Computed values

BiInBa$_{2}$O$_{6}$ (R-3, no. 148); HSE06 (remark: doubtful); m$_{h}$* (harmonic average over directions) 0.616 m_0
SnBaSSe (Pmm2, no. 25); r2SCAN; m$_{h}$* (harmonic average over directions) 0.190 m_0
Mg3GeC2N6 (C2/m); PBEsol (remark: doubtful: it relaxed to a cell whose proportions differ from the given one's by over 8%); m$_{h}$* (harmonic average over directions) 1.074 m_0; polycrystalline shear modulus in the Voigt-Reuss-Hill approximation 23.29 GPa; Young's modulus (Voigt–Reuss–Hill average) 63.80 GPa; maximum zone-centre phonon frequency ω$_{max}$ of the modelled cell 2074 cm^-1; mixing enthalpy with respect to R-3m MgCN$_{2}$ and R-3m MgGeN$_{2}$ 205.1 meV atom⁻¹; Poisson's ratio (Hill) 0.370
ZrAl$_{2}$CaO$_{6}$ (R3, no. 146); r2SCAN; m$_{h}$* (harmonic average over directions) 1.791 m_0